First-principles data

* Y₅PTe₅ (C2/m): r2SCAN+rVV10 interband contribution to ε_2 at 3 eV 7.3, interband contribution to ε_2 at 5 eV 8.2
* RbBiZnTe₃ (P2₁/m): r2SCAN+rVV10 average atomic basin volume of rubidium from Bader analysis 29.4 Å³, average atomic basin volume of bismuth from Bader analysis 26.1 Å³, average atomic basin volume of zinc from Bader analysis 16.4 Å³, average atomic basin volume of tellurium from Bader analysis 46.1 Å³
* Cu6Au (R-3m): r2SCAN (remark: elastically unstable) elastic stiffness C11 245 GPa, elastic stiffness C12 125 GPa, elastic stiffness C13 108 GPa, elastic stiffness C33 249 GPa, elastic stiffness C44 26.8 GPa, elastic stiffness C14 47.9 GPa
* MnHf₃Se₆ (R3̄): r2SCAN elastic stiffness C11 125 GPa, elastic stiffness C12 28.7 GPa, elastic stiffness C13 29.4 GPa, elastic stiffness C33 77.0 GPa, elastic stiffness C44 31.8 GPa, elastic stiffness C14 0.0 GPa
* Sc₃SBr₇ (P3m1): r2SCAN+rVV10 shifted to the HSE06 gap RI (long-wavelength limit) 2.07, high-frequency dielectric constant ε_∞ 4.30, n at 589 nm 2.16, long-wavelength Δn 0.088, double refraction for 589 nm light 0.108, ν_d 17
* NaBi(SeO₄)₂ (C2/m): r2SCAN V_zz(Na) -1.03 ×10²¹ V/m², asymmetry parameter of the electric field gradient at Na 0.37, Na NQCC (absolute value) 2.59 MHz, highest nuclear quadrupole resonance frequency of sodium 1.32 MHz, V_zz(Bi) 4.82 ×10²¹ V/m², asymmetry parameter of the electric field gradient at Bi 0.79
* SrCaZnSb₂ (Cmc2₁): r2SCAN+rVV10 ⟨q_Bader⟩(Sr) 1.43 e, ⟨q_Bader⟩(Ca) 1.37 e, ⟨q_Bader⟩(Zn) 0.17 e, ⟨q_Bader⟩(Sb) -1.49 e
* Zr₃RhPtAuZn₃ (P6̄): r2SCAN resistivity × MFP, worst axis 30.9 ×10⁻¹⁶ Ω m²